Computed values

aqueous [Ru(NH2OH)2(H2O)4]³⁺, octahedral, doublet, ligand bound by 1 O on N and 1 amine N, protonated at O on N and amine N; ligand, in any protonation state: hydroxylamine | ωB97M-V/SMD//B3LYP-D4 with no outer waters | Wiberg bond order from Ru to the ligand's O on N: 0.68 | Ru–N(amine) Wiberg bond index: 0.48 | lowest Ru–OH2 Wiberg bond index: 0.31 | maximum Ru–OH₂ Wiberg bond index: 0.34